Calculated properties

HSE06 run on monoclinic indium gallium zinc oxide (space group No. 10), point defect Ag_Ga, Ga and Zn ordered in rows, charge -1, spin 1/2, about Cs symmetry, nucleus: Zn with 5 O at 2.00 to 2.13 Å, 3.12 Å from the atom with the most spin, mean of 2 alike finished: CQ(⁶⁷Zn) = -10.4 MHz, asymmetry parameter of the electric-field-gradient (EFG) tensor = 0.62, site spin magnetisation (Voronoi-cell integration) = -0.002 electrons, atomic s spin population ρs (PAW sphere) = -0.001 electrons, p-orbital spin population in the atom's PAW sphere = -0.001 electrons
PBEsol on HSE06 geometries run on wurtzite zinc monoxide, nearest-neighbor F_O–V_Zn pair, charge +1, spin 1, about Cs symmetry, nucleus: Zn with 4 O at 1.94 to 2.01 Å, 2.01 Å from the atom with the most spin, mean of 2 alike, the lower in isotropic coupling's size of 2 such finished: CQ(⁶⁷Zn) = 8.43 MHz, site spin magnetisation (Voronoi-cell integration) = 0.019 electrons
PBEsol on HSE06 geometries run on c-elemental silicon, point defect Znᵢ, charge +1, spin 1/2, about Td symmetry, nucleus: Zn with 10 Si at 2.47 to 2.77 Å, part of the defect and with the most spin (remark: probably depends on the cell's size) finished: CQ(⁶⁷Zn) = 0.00 MHz, site spin magnetisation (Voronoi-cell integration) = 0.157 electrons
r2SCAN on HSE06 geometries run on β-Si3N4 (space group P63/m), Zn on Si's site, charge -1, spin 1/2, about Cs symmetry, nucleus: Zn with 4 N at 1.91 to 1.99 Å, part of the defect, 1.99 Å from the atom with the most spin finished: CQ(⁶⁷Zn) = 14.9 MHz, site spin magnetisation (Voronoi-cell integration) = 0.015 electrons
r2SCAN on HSE06 geometries run on monoclinic gallia, point defect Zn_Ga, charge 0, spin 1/2, on the Ga site with 4 O at a mean 1.84 Å, about Cs symmetry, nucleus: Zn with 4 O at 1.89 to 2.02 Å, part of the defect, 2.02 Å from the atom with the most spin finished: CQ(⁶⁷Zn) = 26.2 MHz, site spin magnetisation (Voronoi-cell integration) = 0.036 electrons